First-principles data

r2SCAN+rVV10//rev-vdW-DF2 run on MoF5 on Si-terminated Mo3Si(110) with 8.9 preadsorbed Si atoms per nm², 1.35 nm² cell (remark: the same calculation in rev-vdW-DF2 missed its lab check on clean surfaces) finished: ΔE_ads (negative for stable adsorption) = -2.41 eV
r2SCAN+rVV10 run on N2 adsorption on fluorinated rutile-phase SnO2(110) (4.7 F_t and 4.7 F_br per nm²), coverage 0.78 per nm², intact (remark: not checked against measurements; depends on the slab's thickness) finished: binding energy to the surface (negative if bound) = -0.17 eV
optB88-vdW//rev-vdW-DF2 run on Al(C2H5)3* on Al/Ir-terminated IrAl(110) precovered with 3.9 C2H5/nm², 1.02 nm² cell (remark: the same calculation in rev-vdW-DF2 missed its lab check on clean surfaces; an adsorbed state may be short-lived; it may split as it lands) finished: ΔE_ads (negative for stable adsorption) = -1.17 eV
HSE06-D3//r2SCAN+rVV10 run on PH3 on clean amorphous HfO2, coverage 0.84 per nm², intact (remark: not checked against measurements; one small patch, and a learned potential made the glass) finished: binding energy to the surface (negative if bound) = -1.20 eV
HSE06-D3//r2SCAN+rVV10 run on dicobalt hexacarbonyl tert-butylacetylene adsorbed on bare Cu2O(111), coverage 0.81 per nm², intact (remark: not checked against measurements; partly dissociated, with a bond stretched by over 18%; the surface is metastable, as it has a lower form; a bond of the surface opens) finished: binding energy to the surface (negative if bound) = -1.54 eV
RPBE//rev-vdW-DF2 run on Al(CH3)2Cl adsorbed on Al-terminated Al3Ta(110) precovered with 8.6 CH3 per nm², 1.4 nm² cell (remark: the same calculation in rev-vdW-DF2 missed its lab check on clean surfaces; the layer has a lower arrangement that the search missed) finished: ΔE_ads (negative for stable adsorption) = 0.14 eV
ωB97M-V//r2SCAN+rVV10 run on H2O2 on pristine cubic (bixbyite) In2O3(111), coverage 0.56 per nm², intact (remark: at best metastable, as a reacted form is lower in r2SCAN+rVV10) finished: binding energy to the surface (negative if bound) = -1.20 eV
RPBE-D3//r2SCAN+rVV10 run on InMe3 adsorbed on fluorinated wurtzite ZnO(0001), with 5.6 bridging F per nm², coverage 0.92 per nm², intact (remark: not checked against measurements; the slab has an unscreened polarization field; at best metastable, as a reacted form is lower in r2SCAN+rVV10; a bond of the surface opens) finished: binding energy to the surface (negative if bound) = -1.34 eV